Simulation summary

[SevenNet-l3i5 (machine-learned potential)] Rb₂SeBr₄ (space group I4/mmm): bulk modulus = 7 GPa
[PBEsol] CsInS2 (space group I-4m2): bulk modulus = 35 GPa
[PBEsol] VPd (space group Pmma): bulk modulus = 219 GPa
[PBEsol] InScZnO₄ (space group R3m): bulk modulus = 157 GPa
[vdW-DF-cx] MgZn3Se2Te2 (space group P3m1): bulk modulus = 47 GPa
[PBEsol] NiSn2 (space group I4/mcm): bulk modulus = 101 GPa
[PET-OMat-S (machine-learned potential)] CaLa₂InN (space group P4/mmm): bulk modulus = 59 GPa
[HSE06] LaYGaAl (space group F-43m): bulk modulus = 60 GPa
[PBEsol] RbLiHgTe₂ (space group Cmme): bulk modulus = 16 GPa
[MACE-MPA-0+D3(BJ) (machine-learned potential)] SiSbSe₃ (space group R3̄): bulk modulus = 22 GPa
[PET-OMAD-S (machine-learned potential)] half-Heusler ScPdBi (space group F-43m): bulk modulus = 92 GPa
[PBEsol] Sc₂HfP₂ (space group Immm): bulk modulus = 88 GPa
[PBEsol] Ba2Pt3Ga (space group Pmm2): bulk modulus = 73 GPa
[r2SCAN] Ti₂Pt₂SiGe (space group P4̄m2): bulk modulus = 174 GPa
[HSE06] La₂InGe (space group P4/mmm): bulk modulus = 57 GPa
[SevenNet-l3i5 (machine-learned potential)] Ir2Cu3Al3 (space group P-62m): bulk modulus = 128 GPa
[HSE06] HfCoNiSi₂ (space group I4̄m2): bulk modulus = 177 GPa
[MACE-MPA-0 (machine-learned potential)] YHfIr₂Al (space group I4̄m2): bulk modulus = 133 GPa
[HSE06] MgTiNi₂ (space group Fm3̄m): bulk modulus = 138 GPa
[Stillinger-Weber (force field)] HgZn₇S₆Te₂ (space group P3m1): bulk modulus = 101 GPa
[PET-OMat-S (machine-learned potential)] ZrTa₃Cr₈ (space group P4̄m2): bulk modulus = 227 GPa
[r2SCAN] RbSbO₂ (space group C2/c): bulk modulus = 28 GPa
[PBEsol] Al₃PAs₂ (space group P6₃mc): bulk modulus = 77 GPa
[HSE06] Rb₂CdGeS₄ (space group I4̄): bulk modulus = 27 GPa